Computed values

r²SCAN run on amorphous InGaZnO4 (a-InGaZnO4), In atom (with a share of the trapped electrons; neighbours O at 2.13, 2.15, 2.17 and 2.22 Å; nearest metal Ga at 2.74 Å; 5.53 Å from the defect) at interstitial H (charge -1; as a hydroxyl; nearest metals Ga at 2.5 Å, Ga at 2.7 Å, In at 2.7 Å, Zn at 2.7 Å and Ga at 2.8 Å) (remark: such values missed their lab check, which had only other elements; a learned potential made the glass; it may ionize in a larger cell; metals trap two of the electrons, and in HSE06 such forms are almost never as stable as charge +1; includes a lasting rearrangement of the glass) finished: quadrupole coupling C_Q of ¹¹⁵In = 295 MHz, field-gradient asymmetry η = 0.20
optB86b-vdW run on an antiparallel bilayer of ZrSe2 in AbC AcB stacking, under a vertical pressure of 1 GPa, sites lettered from the bottom, anions in capitals (remark: not checked against measurements) finished: valence band maximum relative to the vacuum above = -5.610 eV, conduction band minimum relative to the vacuum above = -5.292 eV
a collision-limit estimate on ωB97M-V//PBE0-D3(BJ) with Lindemann falloff run on gas-phase reaction RuF5 → RuF4 + F (remark: not checked against measurements) finished: log10 of an upper bound on the rate constant in s⁻¹ (300 °C, in 100 Pa of N2) = -5.8
r2SCAN on r2SCAN+rVV10 geometries run on non-crystalline TiO2, one He atom, lowest-energy solute site in one amorphous cell, centred 2.35 Å from the nearest atom of the solute-free host, minimum solute–host separation r(He–O) = 2.41 Å (remark: not checked against measurements; a learned potential made the glass) finished: solution energy (from the free gas, negative if bound) = 0.20 eV
HSE06-D3(BJ)//r2SCAN+rVV10 run on otherwise H-covered 4H-SiC(000-1) with bilayer steps, reaction BH3(g) → BH2* + H* (dissociative adsorption; BH2 goes to the C atom and H to the Si atom) at an atom of a step's edge and a top atom bonded to it (bare Si and bare C), 2.62 nm² cell (remark: r2SCAN+rVV10 missed its lab check on barriers) finished: activation barrier (from the adsorbed state) = 0.06 eV, transition-state energy (relative to the separated reactants) = -2.12 eV, reverse barrier = 1.33 eV
r2SCAN (VASP) run on GaAs (F-43m), Si on As's site at the antiphase boundary on (110), after sliding sideways from the ideal structure, charge -1 (remark: not checked against measurements) finished: segregation energy (on the site nearest the fault plane, negative if bound) = -0.417 eV
rev-vdW-DF2 run on RuF on SiF-precovered Ru(0001) (7.9 SiF/nm²), lateral cell area: 1.02 nm² (remark: the layer rearranges into a lower form than its reference; the search may have missed a lower arrangement of the layer) finished: shortest bond from adsorbate Ru to surface Ru = 2.45 Å, Ru-F bond length within the adsorbate = 1.89 Å
r2SCAN+rVV10 run on Al(111)/wz-Al0.67Sc0.33N(0001)/Al(111) heterostructure under short-circuit conditions, 8 cation planes thick, ordered alloy with zigzag chains of the rarer cation, fcc Al strained to fit the film, abrupt single-domain model, with 1/3 H added for each outermost cation at its top interface, polarized away from the top interface, planes counted from the interface that the polarization points away from (remark: not checked against measurements; an electrode reconstructed) finished: out-of-plane polar cation-anion offset in cation plane 7 = 0.50 Å, out-of-plane polar cation-anion offset in cation plane 8 = 0.55 Å
optB86b-vdW run on a 4-layer stack of WS2 in AbA CaC AcA CbC stacking, sites lettered from the bottom, anions in capitals (remark: not checked against measurements) finished: lattice constant (fixed at the lone layer's) = 3.168 Å, interlayer binding energy (per interface) = 25.15 meV/Å², electrostatic potential step (vacuum above minus below) = 0.0 mV, out-of-plane 2D polarization (positive upward) = 0.000 pC/m
HSE06 on r2SCAN geometries run on amorphous oxide with a metal composition of In:Ga:Zn = 1:3:2, Zn atom (bonded to 4 O; 2.84 Å from the defect) at interstitial H (charge -1; as a hydroxyl; nearest metals Zn at 2.4 Å, Zn at 2.5 Å, Zn at 2.8 Å, In at 2.9 Å and Ga at 2.9 Å) (remark: such values missed their lab check; a learned potential made the glass; metals trap two of the electrons, and in HSE06 such forms are almost never as stable as charge +1) finished: quadrupole coupling C_Q of ⁶⁷Zn = 13.5 MHz
PBEsol on HSE06 geometries run on α-quartz SiO2 (P3221), Zr on Si's site next to a vacancy of O, charge +1, spin 1/2, about C1 symmetry, nucleus: O with 2 Si at 1.59 to 1.64 Å, 1.59 Å from the atom with the most spin (remark: this charge is never the stable one) finished: isotropic ¹⁷O hyperfine coupling a = -50.7 MHz, axial ¹⁷O hyperfine coupling b (A∥ = a + 2b) = -9.51 MHz, quadrupole coupling eQVzz/h of ¹⁷O = -4.84 MHz, net spin on the atom (in its Voronoi cell) = 0.066 electrons
rev-vdW-DF2 run on the reaction NH2N* → NH2* + N* on W(110) (remark: this method missed its lab check) finished: activation barrier from the adsorbed reactant = 0.45 eV
HSE06 (relaxed in HSE06) run on O_i in a-In-Ga-O (In:Ga = 3:1), at a site where it rests at charge 0 as a peroxide ion, with O bonded to In at 2.13 Å, In at 2.32 Å, In at 2.38 Å, and O bonded to In at 2.14 Å, In at 2.15 Å, Fermi level at the conduction band minimum, against ½O2 (remark: a learned potential made the glass; not checked against measurements, and a related check on crystals missed; one site in one model) finished: formation energy (charge 0) = 1.22 eV
LDA run on charge-compensated Mg-doped tetragonal HfO2 (P42/nmc) with Mg on 3.12% of cation sites and vacancies on 1.56% of O sites, zero stress, one Hf31MgO63 special quasirandom structure (SQS) (remark: not checked against measurements; the cell is held, and may deform if free) finished: mean optical permittivity = 5.15
scalar-relativistic Hartree-Fock run on isolated neutral Li–Li atom pair, ΔE = E_pair − ΣE_atom, lowest electronic state identified (remark: not checked against measurements) finished: interaction energy (0.25 Å apart) = 205.5 eV, interaction energy (0.3 Å apart) = 149.9 eV, interaction energy (0.35 Å apart) = 111.7 eV, interaction energy (0.4 Å apart) = 84.28 eV, interaction energy (0.45 Å apart) = 64.08 eV, interaction energy (0.5 Å apart) = 49.15 eV
r2SCAN-D4//ωB97X-D3(BJ) run on gas-phase electron–C2F3Br collision process yielding the CF2CBr⁺ fragment ion, a neutral F atom and 2 free electrons, parent molecule: bromotrifluoroethylene (remark: a ground state's spin is unsure) finished: thermochemical threshold energy at 0 K = 14.16 eV
TASK run on O vacancy with added H near the interface of orthorhombic Hf0.5Zr0.5O2(100) on amorphous SiO2, in o-Hf0.5Zr0.5O2, 0.7 Å away from interface 1 (remark: one site in one model; a metastable level in HSE06; the passivant doesn't stay bonded at the defect; its depth differs with its charge; the same calculation in HSE06 missed its lab check) finished: transition level above valence band of orthorhombic Hf0.5Zr0.5O2 (+2/+1) = 1.08 eV
RPBE//rev-vdW-DF2 run on surface reaction RhCl2* + H* ⟶ RhCl* + HCl* on the Al/Rh-terminated RhAl(110) slab (remark: this method puts whole depositions too far uphill) finished: reaction energy (each species adsorbed separately) = 1.36 eV
HISS run on near-interface Si dangling bond backed by three O, SiO2 on Si0.75Ge0.25(001) strained to Si, 3.6 Å into the amorphous SiO2 from interface 2, total charge 0, reaction: Si-H + H2O → Si-OH + H2 (remark: one path at one site in one model; an end point may not be fully relaxed; the products have a lower arrangement; not checked against measurements) finished: energy of the final state relative to the neutral passivated site alone and H2O in the gas = -0.59 eV
r2SCAN+rVV10 run on bare Cu(111), full inhibitor layer of trimethoxy(propyl)silane (bound by Si(nPr)(OMe)3 → SiC6H15O3* + ½ H2), 1.48 nm² cell, 2.0 molecules per nm² (remark: the full layer is bonded otherwise than a lone molecule; the full layer is unfavourable at 200 °C and 100 Pa; this layer may not form) finished: mean length of the C-Cu bonds to the surface = 2.05 Å, mean Bader charge of a molecule's largest adsorbed fragment = -0.44 e, change in the cell's dipole moment from the uninhibited surface (positive if its positive end points outward) = 1.41 e Å
DLPNO-CCSD(T)/CBS//B3LYP-D4 plus ωB97M-V/SMD solvation run on reaction of CH3C(O)OOH with Si(OH)2(SiH3)2 in water to give CH3COOH and Si(OH)2(SiH3)(OSiH3), undissociated species, c = 1 mol/L, pure H2O as implicit solvent only (remark: checked against only a few measurements) finished: Gibbs energy of reaction at 25 °C = -556.6 kJ/mol
r²SCAN run on amorphous In-Ga-Zn oxide (In:Ga:Zn = 10:1:1), O atom (bonded to 2 Ga and 1 Zn at 1.85 to 2.01 Å), defect-free, quenched sample 2 (remark: such values missed their lab check; a learned potential made the glass) finished: quadrupole coupling C_Q of ¹⁷O = 4.25 MHz, field-gradient asymmetry η = 0.34
GGA-PBEsol run on W_5 on single-layer MoS2, adsorbed without reacting with the surface (remark: the same calculation in r2SCAN+rVV10 missed its lab check; rests on an intact structure that is metastable against reacting with the surface; the flat form isn't level) finished: energy of the heaped or upright form less the flat-lying form = -2.47 eV
rev-vdW-DF2 run on Al(CH3CH(CH2)CH3)2Cl adsorbed on Al/Co-terminated CoAl(110) (remark: some starts fell apart, so it may be short-lived) finished: Al-Cl bond length within the adsorbate = 2.38 Å
scalar-relativistic LDA run on an isolated pair of neutral Mg and Cd atoms, lowest electronic state found, relative to the separate atoms (remark: not checked against measurements) finished: interaction energy (0.5 Å apart) = 1102.3 eV, interaction energy (0.6 Å apart) = 627.3 eV, interaction energy (0.7 Å apart) = 382.5 eV, interaction energy (0.8 Å apart) = 245.3 eV, interaction energy (0.9 Å apart) = 158.5 eV, interaction energy (1 Å apart) = 100.9 eV
r2SCAN+rVV10//rev-vdW-DF2 run on solid In(C14H26N3)(Me)2 (C14H26N3 has SMILES CC(C)(C)NCc1ccc(CNC(C)(C)C)[n-]1), molecular solid, space group: P-1, formula units per primitive cell: 2, packing: hypothetical, from the Al analog (remark: the same calculation in rev-vdW-DF2 missed its lab check on differences between like compounds; the real compound may be bridged, and far less volatile) finished: static sublimation energy (no vibrations) = 149.4 kJ/mol, sublimation enthalpy at 298 K (estimated as the static energy minus 2RT) = 144.5 kJ/mol
ωB97M-V//ωB97X-D3(BJ) run on gaseous InCl2(dmp), name: dichloro(3-dimethylaminopropyl)indium finished: change in the cation's energy on relaxing from the neutral's geometry = -0.93 eV
PBEsol ΔSCF on r2SCAN+rVV10 geometries run on bare Rh(111) slab, Cl atom (in AlCl2; bonded to Al) of reacted AlCl3 (split into AlCl2 (on Rh) and Cl (on Rh)), θ = 1.01 nm⁻² (remark: not checked against measurements; other products may be lower) finished: core-level Cl 2p3/2 binding-energy shift (relative to Cl bonded to Al in gaseous AlCl3, after adding the adsorbate-free surface's work function) = -2.73 eV
rev-vdW-DF2 run on cyclo[CH(SiH2)CHCHCHCH] on Ni-terminated δ-Ni2Si(100) (axes b < a < c) finished: net Bader charge on the adsorbate = -0.16 e, work function change on adsorption (one adsorbate per 1.05 nm²) = -0.78 eV, highest harmonic wavenumber of the adsorbate = 3067 cm-1
HSE06+rVV10 on r2SCAN+rVV10 geometries run on single Mo atom on suspended graphene with a one-ring pore (six C atoms removed) and O substituted at its 6 rim sites (remark: the same calculation in r2SCAN+rVV10 missed its lab check) finished: binding energy (at its deepest site, against the free atom, positive if bound) = 1.67 eV, energy relative to the free atom (at the transition state for passing through) = -0.12 eV, energy relative to an adatom on the pristine sheet (at its deepest site) = -1.40 eV, energy relative to an adatom on the pristine sheet (at the transition state for passing through) = 0.14 eV
a mean-field microkinetic model on optB88-vdW//rev-vdW-DF2 (worse than guessing on published processes) run on thermal atomic layer deposition of NiSi from Ni(CH2CHCH2)2, followed by SiHCl3 and then H2, on the mixed Ni/Si-terminated NiSi(111) surface, doses: 10 Pa for 2 s then 100 Pa for 10 s then 100 Pa for 10 s, with 5 s purges (remark: this model missed its lab check; growth from the precursor alone may be false; the model has no sink for the precursor's carbon, so any that stays limits growth; unlimited, CVD-like growth from an endless supply of gas, off the film's composition, with solid C favoured; the precursor alone deposits more if its residues can form a compound) finished: net Ni growth per cycle (400 °C) = 5.9 atoms/nm², net Si growth per cycle (400 °C) = 0.00 atoms/nm²
HSE06 on r2SCAN geometries run on a-In-Zn-O (cation ratio In:Zn = 2:1), O atom (neighbours Zn at 2.01 Å (which has 4 O), In at 2.09 Å (3 O), In at 2.19 Å (5 O), In at 2.40 Å (6 O); 4.26 Å from the defect) at an O vacancy (charge +1; the missing O was bonded to 1 In and 3 Zn; nearest metals Zn at 1.9 Å, Zn at 2.4 Å, In at 2.4 Å, Zn at 2.5 Å and In at 3.3 Å) (remark: not checked against measurements; a learned potential made the glass; this form is never the stable one in HSE06) finished: isotropic ¹⁷O hyperfine coupling = -37.6 MHz, principal ¹⁷O hyperfine value (smallest in size) = -25.5 MHz, principal ¹⁷O hyperfine value (middle in size) = -25.8 MHz, principal ¹⁷O hyperfine value (largest in size) = -61.6 MHz